ωB97M-V//PBE0-D3(BJ) run on gas-phase reaction AlH2(NEt2) → AlH2 + NEt2 (remark: not checked against measurements) finished: bond dissociation enthalpy at 298 K = 397.9 kJ/mol, Gibbs free energy of reaction at 298 K and 1 bar = 346 kJ/mol, Gibbs free energy of reaction at 500 K and 1 bar = 310 kJ/mol, Gibbs free energy of reaction at 700 K and 1 bar = 276 kJ/mol
PBE0-D3(BJ) run on gas-phase reaction BH2(OMe) → BH2 + OMe (remark: not checked against measurements) finished: bond dissociation enthalpy at 298 K = 566.0 kJ/mol, ΔS_rxn at 298 K and 1 bar = 160 J/(mol K)